First-principles data

IrRh2Co4 [C2/m] by r2SCAN meta-GGA => magnetic moment per atom 1.41 μB per atom
Cs2Tl3Cl5(100) surface [C2/m], 13.3 Å thick film by HSE06 hybrid DFT => surface formation energy 0.19 J/m²
VAl2 [Fddd], Zn at the Al position (Zn_Al) (next to 8 Al and 4 V), sublattice concentration 1/32 by r2SCAN meta-GGA => ΔE_sub 0.11 eV
InGaO3 II, Al at the In position (Al_In), sublattice concentration 1/8 by HISS => calculated max. energy gap near E_F 4.340 eV, calculated energy separation between the highest filled and lowest empty states 4.340 eV [lab value: undoped InGaO3 (β-Ga2O3 type, C2/m): band gap 3.3 eV (approximate)]
BaClBr [Pnma], neutral Ba vacancy (V_Ba), 24-atom cell, chemical potentials of the pure elements by DFT (PBEsol) => ΔE_f 7.79 eV
Mg2Cd4SeTe5 [P3m1], neutral Cd-on-Te antisite (site 2 of 5), 48-atom cell by DFT (PBEsol) (remark: doubtful: the k-points may have missed a band edge, or a crossing of bands) => calculated energy separation between the highest filled and lowest empty states 0.317 eV
Ag3Al7(110) surface [C2/m], 11.5 Å thick film by vdW-DF-C09 (remark: doubtful: it includes the strain energy of another functional's geometry) => surface formation energy 1.24 J/m²
Ti7Fe5Co [Cm] by SevenNet-0 (machine-learned potential) => E_form -0.34 eV/atom